Simulation summary

With DFT-LDA, we obtain for substitutional Ta on the Nb site in a sheet of C1 Nb2 S2 (1/14 substitution) a lattice constant a of 3.222 Å, a height between the outermost atoms of 5.621 Å, a mean distance from the doped site to its 6 nearest neighbours of 2.326 Å and a change in area per atom of 0.020 %. Calculations on substitutional Zr on the Ta site in Si2 Ta1 (Fddd, No. 70) (x_Zr = 6.25%) with DFT (PBE) yield a lattice constant a of 4.819 Å, a lattice constant b of 8.532 Å, a lattice constant c of 8.682 Å, a mean distance from the doped site to its 14 nearest neighbours of 2.906 Å and a change in volume per atom of 0.639 %. With r2SCAN+D3(BJ), we obtain for substitutional N on the O site in O1-CoO<sub>2</sub> (1/18 substitution) a lattice constant a of 2.791 Å, a lattice constant c of 4.223 Å, a mean distance from the doped site to its 3 nearest neighbours of 1.772 Å and a change in volume per atom of -0.629 %. With DFT (r2SCAN), we obtain for anatase HfO<sub>2</sub> (I4<sub>1</sub>/amd, No. 141) a lattice constant a of 3.979 Å, a lattice constant c of 10.47 Å, a density of 8.431 g/cm³, a mean distance to the nearest neighbour of 2.051 Å and a shortest distance between two atoms of 2.051 Å. As measured, HfO2 (phase not stated) has a density of 10.108 g/cm³ (X-ray diffraction). With DFT (PBEsol), we obtain for Sn substituting for Ga (next to 4 As) in Ga2AlNAs2 (Imm2) (1 in 10) a lattice constant a of 3.705 Å, a lattice constant b of 3.831 Å, a lattice constant c of 15.54 Å, a mean distance from the doped site to its 4 nearest neighbours of 2.550 Å and a change in volume per atom of 2.083 %. With PBE+D3(BJ), we obtain for substitutional I on the Te site (site 2 of 4) in Nb1 Te4 W1 (Cm, No. 8) (1/24 substitution) a lattice constant a of 13.54 Å, a lattice constant b of 3.586 Å, a lattice constant c of 6.201 Å, a mean distance from the doped site to its 3 nearest neighbours of 2.768 Å and a change in volume per atom of 0.287 %. Calculations on GeBiInTe4 (R3m) with rVV10 yield a lattice constant a of 4.390 Å, a lattice constant c of 40.99 Å, a density of 6.604 g/cm³, a mean distance to the nearest neighbour of 3.033 Å and a mean spacing of the layers of 13.66 Å. With DFT (PBE), we obtain for substitutional Ge on the Al site in Al1 B2 P3 (Cmc2<sub>1</sub>, No. 36) (1/12 substitution) a lattice constant a of 10.35 Å, a lattice constant b of 5.954 Å, a lattice constant c of 5.599 Å, a mean distance from the doped site to its 4 nearest neighbours of 2.385 Å and a change in volume per atom of -0.072 %. With DFT (r2SCAN), we obtain for Ge substituting for Ga in Cu2InGaTe4 (I-4) (1 in 4) a lattice constant a of 6.154 Å, a lattice constant c of 12.28 Å, a mean distance from the doped site to its 4 nearest neighbours of 2.771 Å and a change in volume per atom of 0.821 %. Calculations on InGa3SeS3 (P3m1) with PBE+D3(BJ) yield a lattice constant a of 3.711 Å and a lattice constant c of 15.79 Å. With DFT (PBEsol), we obtain for Au1 Tl2 (I4/mcm, No. 140) a lattice constant a of 7.192 Å, a lattice constant c of 5.631 Å, a density of 13.81 g/cm³, a mean distance to the nearest neighbour of 2.983 Å and a shortest distance between two atoms of 2.815 Å. Measurements on Au1 Tl2 (I4/mcm) find a = 7.07, c = 5.55 Å (CuAl2 type (C16), metastable, splat cooled). Calculations on Cu substituting for Co (site 3 of 3) in Co3Pd (Pmm2) (8.33% Cu) with DFT-LDA yield a lattice constant a of 2.549 Å, a lattice constant b of 4.037 Å, a lattice constant c of 4.386 Å, a mean distance from the doped site to its 12 nearest neighbours of 2.533 Å and a change in volume per atom of 0.554 %. Calculations on Ir1 Mo1 O5 (Pm, No. 6) with DFT (PBEsol) yield a lattice constant a of 3.906 Å, a lattice constant b of 3.755 Å, a lattice constant c of 6.471 Å, a density of 6.756 g/cm³, a mean distance to the nearest neighbour of 1.883 Å and a mean distance from Mo to its 6 nearest neighbours of 1.930 Å. With DFT (PBEsol), we obtain for Sc2GaAlN4 (P4/mmm) a lattice constant a of 3.057 Å, a lattice constant c of 8.705 Å, a density of 4.952 g/cm³, a mean distance to the nearest neighbour of 2.135 Å and a shortest distance between two atoms of 2.103 Å. With DFT (PBE), we obtain for Ge2SiN4 (P21/m) a lattice constant a of 7.944 Å, a lattice constant b of 3.047 Å and a lattice constant c of 7.975 Å. With DFT (PBEsol), we obtain for substitutional Al on the Ge site in rhombohedral perovskite CsGeBr<sub>3</sub> (1/7 substitution) a lattice constant a of 7.718 Å, a lattice constant c of 9.468 Å, a mean distance from the doped site to its 6 nearest neighbours of 2.584 Å and a change in volume per atom of -2.238 %.